{"compound": "Ba2Al3Si", "space_group": "P-6m2", "method": "DFT (r2SCAN)", "formation energy per atom [eV per atom]": -0.34}
{"compound": "LuIr3B2", "space_group": "P6/mmm", "method": "DFT-PBE", "mean atomic volume [A^3/atom]": 13.4}